Calculated properties

zinc-doped GaAs with a dopant concentration of 10^20.21 cm⁻³, annealed at 475 °C after growth at 1000 °C, an anion share of 0.73 and a hydrogen partial pressure of 10^−1 bar / our DFT code (r²SCAN) / log10 of the free hole concentration p in cm⁻³ 20.21 / acceptor ionization energy 0.0222 eV / log10 of the compensating charge density in e/cm³ 16.73 / dopant supersaturation -0.412 eV
CsAcMo2O8 (space group I-4) / DFT (r2SCAN) / mean atomic volume 17.0 A^3/atom
GdNi$_3$ (space group R$\bar{3}$m, No. 166) / DFT (r2SCAN) / formation energy from the elements -0.32 eV atom⁻¹
BaP$_2$Pt$_2$Ra (space group P2$_1$, No. 4) / DFT (r2SCAN) / D$_{calc}$ 8.75 g cm⁻³ / ΔE vs. competing phases 5 meV/atom / crystal binding energy relative to isolated atoms 4.79 eV atom⁻¹ / density of states at the Fermi level 0.04 per eV per atom
germanium containing 10^18.5 gallium atoms per cm³ and grown at 700 °C / VASP (PBEsol with hybrid band edges) (remark: in holes, at the solubility limit) / log₁₀ of the upper limit on doping in cm⁻³ 20.49
LaAgSi (space group P63/mmc) / DFT (r2SCAN) / mean atomic volume 23.7 A^3/atom
Y$_3$Si$_5$ contact to 2 × 10²⁰ cm⁻³ doped Si with La as the first layer / our DFT code (PBE) / n-type Schottky barrier height 0.237 eV / work per unit area to separate the interface into two free surfaces 2.76 J m-2 / depth of the Fermi level in the slab's own bands 0.00 eV / log10 of the p-type specific contact resistivity -8.54 Ω cm²
ZrAsS (space group P4/nmm) / r²SCAN+rVV10 / formation energy from the elements -1.32 eV atom⁻¹